DFT results

non-crystalline InGaZnO4, O atom (neighbours In at 2.06 Å (which has 4 O), Zn at 2.16 Å (5 O), In at 2.21 Å (6 O), In at 2.24 Å (6 O)), pristine, quenched model 8, 1 eV broadening, energies calibrated against the measured ZnO peak by r²SCAN with a full core hole (remark: not checked against measurements; a learned potential made the glass) -> σ_peak (O K-edge absorption, 1st of 2 peaks) 0.91 Mb, X-ray absorption cross-section σ at the 2nd of 2 O K-edge peaks 0.82 Mb